At the ωB97M-V//ωB97X-D3(BJ) level, the COBr + Br channel of gas-phase COBr2 dissociation (remark: not checked against measurements) shows a bond dissociation energy (BDE) at 0 K of 2.28 eV.
At the CCSD(T)//ωB97X-D3(BJ) level, the gas-phase reaction MoOCl4 + Si(OH)(OSiH3)3 → MoO(OH)Cl3 + SiCl(OSiH3)3 (second reactant: a molecular model of a lone silanol; surface modeled: silica) (remark: not checked against measurements) shows a ΔH_rxn at 298 K of 20.2 kJ mol⁻¹.
At the HSE06 on r2SCAN geometries level, an O atom (bonded to 2 In and 1 Zn; 2.41 Å from the defect) at interstitial H (charge -1; as a hydroxyl; nearest metals In at 2.6 Å, In at 2.6 Å, Ga at 2.7 Å, Zn at 2.8 Å and In at 3.1 Å) in amorphous In-Ga-Zn-O (In:Ga:Zn = 3:1:2) (remark: such values missed their lab check; a learned potential made the glass; it may ionize in a larger cell; metals trap two of the electrons, and in HSE06 such forms are almost never as stable as charge +1) shows a nuclear quadrupole coupling constant C_Q of ¹⁷O of 3.14 MHz.
At the r2SCAN+rVV10 level, a single W adatom on the Ag(111) surface (remark: this method missed its lab check on barriers) shows a hopping diffusion barrier E_hop along the lowest-barrier direction of 0.037 eV.
At the transition-state theory on r2SCAN+rVV10 level, the reaction O-H* + HfCl4 → O-HfCl3* + HCl at a full inhibitor layer of ethanethiol (bound by EtSH + OH* → C2H5S* + H2O; 3.3 per nm²) on amorphous HfO2 with 6.7 OH per nm² (1.19 nm² cell, gas at 10 Pa) (remark: not checked against measurements; from a constrained structure, not a true saddle; one patch of a glass that a learned potential made; with estimated vibrations) shows an Arrhenius Ea of the reaction from the adsorbed state at 250 °C of 0.63 eV, a log10 of the prefactor of the reaction from the adsorbed state in s⁻¹ at 250 °C of 13.1, a log10 of the rate constant from the adsorbed state in s⁻¹ at 250 °C of 7.1 and a log10 of the reaction probability at 250 °C of 0.0.
At the rev-vdW-DF2 level, the reaction Co(NO)* → Co* + NO* on Co/Si-terminated CoSi(100) precovered with 15.4 Si per nm² (in-plane cell area 1.17 nm²) (remark: this method puts whole depositions too far uphill; the surface itself rearranges; the layer rearranges into a higher form than its reference, and a lower one may exist) shows an energy change of the surface reaction, each species adsorbed on its own of -0.90 eV.
At the RPBE level, an isolated Co adatom on clean β-Mo2N(001) (remark: the same calculation in r2SCAN+rVV10 missed its lab check on metal adatoms) shows an adsorption energy relative to the free atom (negative = bound) of -3.185 eV.
According to transition-state theory on ωB97M-V//PBE0-D3(BJ), the gas-phase reaction AsH2(OiPr) → AsH + iPrOH (remark: not checked against measurements; the products need a change of spin) has a log10[k∞(200 °C)/s⁻¹] of -10.0, a log10[k∞(300 °C)/s⁻¹] of -5.9 and a log10[k∞(400 °C)/s⁻¹] of -3.0.